## SnCu<sub>4</sub>GeTe<sub>6</sub> (Cm)
DFT-PBEsol results
near-Fermi-level density of states (DOS, window half-width ≈ 0.4 eV): 0.238 states/eV per atom